Computed values

the gas-phase electron-impact dissociative ionization SiH₂F + e⁻ → H⁺ + SiHF + 2e⁻ was studied in ωB97M-V//ωB97X-D3(BJ) (remark: not checked against measurements), where its thermochemical threshold energy at 0 K equals 15.77 eV.

Within ωB97M-V//ωB97X-D3(BJ), the gas-phase ion-pair formation e⁻ + CuCp(NH3) → CuCp⁻ + NH3⁺ + e⁻ (remark: not checked against measurements; a structure keeps a stray imaginary mode) is found to have a thermochemical threshold energy at 0 K of 10.80 eV.

Within ωB97M-V//ωB97X-D3(BJ), the dissociative attachment process e + SiHCl₂Br → H + SiCl₂Br⁻ in the gas phase (remark: not checked against measurements) is found to have a thermochemical threshold energy at 0 K of 0.77 eV.

the gas-phase dissociative electron attachment e⁻ + TiF4(NCMe) → TiF4⁻ + MeCN (NCMe: acetonitrile) was studied in B2GP-PLYP-D3(BJ)//ωB97X-D3(BJ) (remark: not checked against measurements), where its thermochemical threshold energy at 0 K equals -1.08 eV.